Relaxed structures from a DFT study of the gas-phase protolysis Ru(OH)F4 + H2O → Ru(OH)2F3 + HF

They can include metastable forms and fragments. Learned potentials proposed many of the starting structures.

A free molecule (4 F, 1 H, 1 O and 1 Ru atoms, quartet), relaxed in ωB97X-D3(BJ):
7
pbc="F F F"
Ru 0.335 0.304 -0.026
F -0.75 0.679 -1.463
F 1.45 -0.617 -1.16
F 1.606 0.206 1.278
F -0.486 1.666 0.896
O -0.694 -1.074 0.537
H -1.461 -1.164 -0.062

A free molecule (4 F, 1 H, 1 O and 1 Ru atoms, doublet), relaxed in ωB97X-D3(BJ):
7
pbc="F F F"
Ru 0.303 0.17 -0.154
F -0.17 1.104 -1.59
F 1.516 -0.832 -1.166
F 1.543 0.486 1.078
F -0.972 1.127 0.885
O -0.744 -1.209 0.197
H -1.476 -0.846 0.75

The reactants' complex (4 F, 3 H, 2 O and 1 Ru atoms, quartet), relaxed in ωB97X-D3(BJ):
10
pbc="F F F"
Ru -0.205 -0.197 0.242
F -1.553 -0.327 -1.006
F 0.645 -1.657 -0.527
F 1.223 0.014 1.385
F -0.829 1.481 0.733
O -1.177 -1.141 1.458
H -2.04 -1.39 1.083
O 0.964 0.929 -1.182
H 1.805 0.479 -1.359
H 1.167 1.809 -0.827
